{"formula": "H + Lu system (two neutral atoms in free space)", "case": "lowest electronic state found, relative to the separate atoms", "xc": "scalar-relativistic ωB97M-V", "remark": "not checked against measurements", "potential energy of interaction with the atoms 0.07 Å apart [eV]": 7825.0, "potential energy of interaction with the atoms 0.1 Å apart [eV]": 4466.5, "potential energy of interaction with the atoms 0.125 Å apart [eV]": 3068.4, "potential energy of interaction with the atoms 0.15 Å apart [eV]": 2210.8, "potential energy of interaction with the atoms 0.2 Å apart [eV]": 1239.9, "potential energy of interaction with the atoms 0.25 Å apart [eV]": 749.4}
{"formula": "an isolated pair of neutral F and Y atoms", "case": "lowest electronic state found, relative to the separate atoms", "xc": "scalar-relativistic MP2", "remark": "not checked against measurements", "potential energy of interaction with the atoms 1 Å apart [eV]": 47.39, "potential energy of interaction with the atoms 1.1 Å apart [eV]": 27.26, "potential energy of interaction with the atoms 1.2 Å apart [eV]": 14.52, "potential energy of interaction with the atoms 1.3 Å apart [eV]": 6.120, "potential energy of interaction with the atoms 1.4 Å apart [eV]": 0.555, "potential energy of interaction with the atoms 1.5 Å apart [eV]": -3.047}
{"formula": "an isolated pair of neutral Fe and Kr atoms", "case": "lowest electronic state found, relative to the separate atoms", "xc": "scalar-relativistic CCSD(T)", "remark": "not checked against measurements", "potential energy of interaction with the atoms 1.4 Å apart [eV]": 21.42, "potential energy of interaction with the atoms 1.6 Å apart [eV]": 9.973, "potential energy of interaction with the atoms 1.8 Å apart [eV]": 4.930, "potential energy of interaction with the atoms 2.6 Å apart [eV]": 0.634, "potential energy of interaction with the atoms 2.8 Å apart [eV]": 0.418, "potential energy of interaction with the atoms 3 Å apart [eV]": 0.255}
{"formula": "Si + Lu system (two neutral atoms in free space)", "case": "lowest electronic state found, relative to the separate atoms", "xc": "scalar-relativistic CCSD(T)", "remark": "not checked against measurements", "potential energy of interaction with the atoms 1.1 Å apart [eV]": 76.20, "potential energy of interaction with the atoms 1.2 Å apart [eV]": 48.94, "potential energy of interaction with the atoms 1.3 Å apart [eV]": 31.60, "potential energy of interaction with the atoms 1.4 Å apart [eV]": 20.49, "potential energy of interaction with the atoms 1.5 Å apart [eV]": 13.25, "potential energy of interaction with the atoms 1.6 Å apart [eV]": 8.416}
{"formula": "In + Ta system (two neutral atoms in free space)", "case": "lowest electronic state found, relative to the separate atoms", "xc": "scalar-relativistic PBE0", "remark": "not checked against measurements; lacks spin-orbit coupling, which matters here", "potential energy of interaction with the atoms 1.1 Å apart [eV]": 172.7, "potential energy of interaction with the atoms 1.2 Å apart [eV]": 113.4, "potential energy of interaction with the atoms 1.3 Å apart [eV]": 75.09, "potential energy of interaction with the atoms 1.4 Å apart [eV]": 49.99, "potential energy of interaction with the atoms 1.5 Å apart [eV]": 33.43, "potential energy of interaction with the atoms 1.6 Å apart [eV]": 22.39}
{"formula": "Mn + Sn system (two neutral atoms in free space)", "case": "lowest electronic state found, relative to the separate atoms", "xc": "scalar-relativistic MP2", "remark": "not checked against measurements", "potential energy of interaction with the atoms 1.6 Å apart [eV]": 14.10, "potential energy of interaction with the atoms 1.8 Å apart [eV]": 5.987, "potential energy of interaction with the atoms 2 Å apart [eV]": 2.042, "potential energy of interaction with the atoms 2.2 Å apart [eV]": 0.170, "potential energy of interaction with the atoms 2.4 Å apart [eV]": -0.650}
{"formula": "an isolated pair of neutral Zn and Pt atoms", "case": "lowest electronic state found, relative to the separate atoms", "xc": "scalar-relativistic CCSD(T)", "remark": "not checked against measurements; lacks spin-orbit coupling, which matters here", "potential energy of interaction with the atoms 1.6 Å apart [eV]": 9.076, "potential energy of interaction with the atoms 1.8 Å apart [eV]": 1.852, "potential energy of interaction with the atoms 2 Å apart [eV]": -0.804}
{"formula": "Fe + Br system (two neutral atoms in free space)", "case": "lowest electronic state found, relative to the separate atoms", "xc": "scalar-relativistic r²SCAN", "remark": "not checked against measurements", "potential energy of interaction with the atoms 0.25 Å apart [eV]": 9429.9, "potential energy of interaction with the atoms 0.3 Å apart [eV]": 6200.1, "potential energy of interaction with the atoms 0.35 Å apart [eV]": 4188.2, "potential energy of interaction with the atoms 0.4 Å apart [eV]": 2844.2, "potential energy of interaction with the atoms 0.45 Å apart [eV]": 2002.9, "potential energy of interaction with the atoms 0.5 Å apart [eV]": 1460.2}
{"formula": "Ga + Cs system (two neutral atoms in free space)", "case": "lowest electronic state found, relative to the separate atoms", "xc": "scalar-relativistic ωB97M-V", "remark": "not checked against measurements", "potential energy of interaction with the atoms 0.7 Å apart [eV]": 810.2, "potential energy of interaction with the atoms 0.8 Å apart [eV]": 491.4, "potential energy of interaction with the atoms 0.9 Å apart [eV]": 302.0, "potential energy of interaction with the atoms 1 Å apart [eV]": 191.8, "potential energy of interaction with the atoms 1.1 Å apart [eV]": 126.5, "potential energy of interaction with the atoms 1.2 Å apart [eV]": 85.87}
{"formula": "Cl + K system (two neutral atoms in free space)", "case": "lowest electronic state found, relative to the separate atoms", "xc": "scalar-relativistic PBE0", "remark": "not checked against measurements", "potential energy of interaction with the atoms 1.6 Å apart [eV]": 8.570, "potential energy of interaction with the atoms 1.8 Å apart [eV]": 2.022, "potential energy of interaction with the atoms 2 Å apart [eV]": -1.520, "potential energy of interaction with the atoms 2.2 Å apart [eV]": -3.280}
{"formula": "C + Cr system (two neutral atoms in free space)", "case": "lowest electronic state found, relative to the separate atoms", "xc": "scalar-relativistic Hartree-Fock", "remark": "not checked against measurements", "potential energy of interaction with the atoms 0.8 Å apart [eV]": 58.13, "potential energy of interaction with the atoms 0.9 Å apart [eV]": 33.44, "potential energy of interaction with the atoms 1 Å apart [eV]": 19.84, "potential energy of interaction with the atoms 1.1 Å apart [eV]": 11.93, "potential energy of interaction with the atoms 1.2 Å apart [eV]": 7.573, "potential energy of interaction with the atoms 1.3 Å apart [eV]": 5.090}
{"formula": "Nb + Os system (two neutral atoms in free space)", "case": "lowest electronic state found, relative to the separate atoms", "xc": "scalar-relativistic MP2", "remark": "not checked against measurements", "potential energy of interaction with the atoms 0.4 Å apart [eV]": 7172.7, "potential energy of interaction with the atoms 0.45 Å apart [eV]": 5015.7, "potential energy of interaction with the atoms 0.5 Å apart [eV]": 3534.7, "potential energy of interaction with the atoms 0.6 Å apart [eV]": 1880.7, "potential energy of interaction with the atoms 0.7 Å apart [eV]": 1077.3, "potential energy of interaction with the atoms 0.8 Å apart [eV]": 633.3}